Simulation summary

According to DFT (PBEsol), a (100) surface slab of MnP (thickness ≈ 10 Å, B substituted for the outermost P) has a net magnetization of 0.75 μ_B/atom.